Simulation summary

| Compound | Symmetry | System | Method | Remark | Result |
|---|---|---|---|---|---|
| Al(CH3CH(CH2)CH3)2(CH3CH(CH3)O) adsorbed on Al-terminated γ-TiAl(110) | - | - | rev-vdW-DF2 | some starts fell apart, so it may be short-lived | adsorption zero-point energy difference, adsorbed minus free state 0 eV; net QTAIM charge on the adsorbate -0.94 e; Δφ on adsorption at 1.83 nm² per adsorbate -0.39 eV; largest harmonic frequency of the adsorbed species 3031 cm⁻¹ |
| aqueous etch step in which water breaks the Si-H bond of SiH(SiH3)2-H (cluster model for silicon) with the aid of NH3 | - | associative attack at 1 molar etchant, with 3 more water molecules included explicitly | ωB97M-V/SMD//B3LYP-D4 | this method missed its lab check | gas-phase electronic contribution to ΔG‡ at 25 °C 84.2 kJ/mol; continuum solvation term of the activation Gibbs energy ΔG‡ at 25 °C -36.2 kJ/mol; zero-point energy contribution to the Gibbs free energy of activation at 25 °C -4.0 kJ/mol; thermal enthalpy contribution to the Gibbs free energy of activation at 25 °C -0.2 kJ/mol; entropic barrier −TΔS‡ at 25 °C 50.6 kJ/mol |
| amorphous Ga-Zn oxide (Ga:Zn = 2:1) | - | Zn atom (bonded to 3 O; 3.57 Å from the defect) at interstitial H (charge +1; as a hydroxyl; nearest metals Ga at 2.4 Å, Ga at 2.5 Å, Zn at 2.8 Å, Zn at 2.9 Å and Zn at 3.3 Å) | r2SCAN | not checked against measurements; a learned potential made the glass; includes a lasting rearrangement of the glass; without the cell's charged background, about 0.2 eV higher per unit of positive charge; with the core hole its sign may differ | Zn 1s XPS binding energy shift (initial-state approximation) referenced to the mean of all Zn sites in the defect-free film 0.57 eV; defect-induced initial-state shift in the Zn 1s binding energy of the same atom 0.01 eV |
| the gas-phase dissociative electron attachment e⁻ + Ir(hfac)(CO) → Ir(CO)⁻ + hfac | - | hfac: hexafluoroacetylacetonato | B2GP-PLYP-D3(BJ)//ωB97X-D3(BJ) | not checked against measurements | minimum energy thermochemically required for the reaction at 0 K 2.42 eV |
| Si(100)-(2×1) with one OH and one H on each dimer, all OH on the same side of the dimer row | - | etch step (*Si)2(*SiH)Si(OH) + HBr(g) → (*Si)(*SiH)SiBr(OH) + *SiH (HBr breaking the Si-Si back bond), A = 1.18 nm² per surface cell | r2SCAN+rVV10 | - | bond distance of the new Si–Br bond in the final state 2.29 Å; bond distance of the new Si–H bond in the final state 1.49 Å |
| gaseous Zr(MeCp)⁺ | - | triplet, cation of: (methylcyclopentadienyl)zirconium | ωB97X-D3(BJ) | - | shortest Zr–C bond length (central atom to ligand) 2.359 Å; maximum Zr–C distance (central atom to ligand) 2.451 Å |
| Mo3B2 | P4/mbm | monocrystalline with (110) top facet, current flow in the plane of that facet and normal to [001], zero surface specularity | r2SCAN + a Boltzmann size-effect model | not checked against measurements; its bulk resistivity comes from a calculation that missed its lab check | ρ(295 K) of a square wire, w = h = 5 nm 34.4 μΩ-cm; ρ(295 K) of a square wire, w = h = 10 nm 26.4 μΩ-cm; ρ(295 K) of a square wire, w = h = 20 nm 22.5 μΩ-cm |
| an O dangling bond (backed by one Si) near the interface of SiO2 on the polar faces of 4H-SiC | - | 3.3 Å into the amorphous SiO2 from interface 1, the Si face, (0001), of 4H-SiC against SiO2 | HSE06 | one site in one model; shallow levels aren't counted | stable charge state at the VBM of 4H-SiC 0.00 e; q(EF = EC), 4H-SiC -1 e |
| In-Ga-Zn oxide (amorphous, 2:3:1 metal atomic ratio) | - | Zn atom (bonded to 5 O at 1.99 to 2.22 Å), pristine structure from quench run 2 | LAK on r2SCAN geometries | such values missed their lab check; a learned potential made the glass | zinc-67 quadrupolar coupling C_Q 27.9 MHz |
| InGaZnO4 in the amorphous state | - | In atom (bonded to 4 O and 1 H; to 5 O without the defect; 1.97 Å from the defect) at an O vacancy holding two H (charge +2; as one H on metal and a hydroxyl; the missing O was bonded to 2 In and 1 Zn; nearest metals In at 2.0 Å, In at 2.3 Å, Zn at 2.7 Å, Ga at 3.4 Å and Ga at 3.6 Å) | HSE06 on r2SCAN geometries | such values missed their lab check, which had only other elements; a learned potential made the glass; the structure isn't a minimum in HSE06 | ¹¹⁵In quadrupolar coupling constant C_Q -238 MHz |
| hydroxylated monoclinic ZrO2(-111) surface (4.5 bridging OH/nm²) | - | surface O atom (bonded to 2 H and Zr; donating an H bond to S; 0.4 Å above the adsorbate-free surface's top heavy atom) beside reacted PhSH (split into C6H5S (on Zr) and H (on O)), 0.75 nm⁻² coverage | r2SCAN+rVV10 | other products may be lower | length of the shortest oxygen–hydrogen bond 0.97 Å; longest O–H bond length 1.02 Å; bond distance R(O–Zr) 2.29 Å; r(H···S) as hydrogen-bond donor 2.03 Å |
| unpassivated, adsorbate-free Si(001) surface, 2×1 | - | reaction SnH4(g) → SnH3* + H* (dissociative adsorption; SnH3 goes to the Ge atom and H to the Si atom) at the two atoms of one dimer (bare Si and bare Ge), lateral cell area of 2.36 nm² | transition-state theory on RPBE//r2SCAN+rVV10 | r2SCAN+rVV10 missed its lab check on barriers; a barrierless path may exist | log10 r (r in s⁻¹ per free site), from the gas phase at 1 Torr and 800 °C 2.5; log10 r (r in s⁻¹ per free site), from the gas phase at 1 Torr and 1000 °C 2.6; log10(k/s⁻¹) from the adsorbed state at 400 °C 11.4 |